Simulation summary

Within r2SCAN meta-GGA, an AgCu(100) slab (P4/nmm, tetragonal) (8.5 Å slab) is found to have a surface energy of 1.32 J/m².
Within HSE06 hybrid DFT, the (100) surface of TaFeSi (Pnma) (6.1 Å film) (remark: doubtful: it includes the strain energy of another functional's geometry) is found to have a surface energy of 2.19 J/m².
a Pt2NiCu5(11-20) slab (R3m, rhombohedral) (6.6 Å slab) was studied in r2SCAN meta-GGA, where its surface energy equals 1.92 J/m².
Within r2SCAN meta-GGA, the (010) surface of Sc6Sb3AsSe2 (C2/m) (5.9 Å film) is found to have a surface energy of 1.02 J/m².
a Mg3La3PdIn2(10-10) slab (P-62m, hexagonal) (13.2 Å slab) was studied in r2SCAN+SOC (remark: doubtful: it includes the strain energy of another functional's geometry), where its surface energy equals 1.03 J/m².
a LiTaCoGa(110) slab (F-43m, cubic) (8.3 Å slab) was studied in MACE-MPA-0 (machine-learned potential), where its surface energy equals 1.85 J/m².
Within r2SCAN meta-GGA, the (110) surface of ScIrCoIn (F-43m) (6.7 Å film) is found to have a surface energy of 1.77 J/m².
a Hf2RuAl3(10-10) slab (P6_3/mmc, hexagonal) (13.6 Å slab) was studied in BEEF-vdW (remark: doubtful: it includes the strain energy of another functional's geometry), where its surface energy equals 1.83 J/m².